At the r2SCAN+rVV10 level, Rb2Pb2Te2Se (space group C2/m) shows an electron mass (at 12° from the normal to the ab plane) of 0.31 m_e, an electron mass (along b) of 0.98 m_e and an electron mass (at 12° from a) of 1.6 m_e.

At the r2SCAN+rVV10 level, C5H7ClNO4PZn (space group P21/c) shows an electron mass (along b) of 16 m_e and an electron mass (at 6° from c) of 28 m_e.

At the DFT (r2SCAN) level, ScGaAl2O6 (scandium gallium aluminum oxide) (space group C2/c) shows an electron mass (at 17° from c) of 0.43 m_e, an electron mass (along b) of 0.51 m_e and an electron mass (at 17° from the normal to the bc plane) of 0.53 m_e.

According to r2SCAN+rVV10, Tl3CeBi2Se6 (thallium cerium bismuth selenide) (space group C2/m) has an electron mass (at 12° from [10−1]) of 0.15 m_e, an electron mass (along b) of 0.33 m_e and an electron mass (at 16° from [101]) of 0.43 m_e.

According to DFT (r2SCAN), RbCdAsO4 (space group R-3) has an electron mass (in the ab plane) of 0.38 m_e and an electron mass (along c) of 0.70 m_e.

At the DFT (r2SCAN) level, Tl3Ga9O2S13 (space group P-6) shows an electron mass (in the ab plane) of 4.4 m_e and an electron mass (along c) of 0.46 m_e.

According to r2SCAN+rVV10, Tl2ThAs2O6 (space group C2/m) has an electron mass (along b) of 0.57 m_e, an electron mass (at 2° from c) of 1.2 m_e and an electron mass (at 2° from the normal to the bc plane) of 1.7 m_e.

At the r2SCAN+rVV10 level, CsLiY2S4 (cesium lithium yttrium sulfide) (space group Cmcm) shows an electron mass (along a) of 0.30 m_e, an electron mass (along b) of 0.86 m_e and an electron mass (along c) of 1.6 m_e.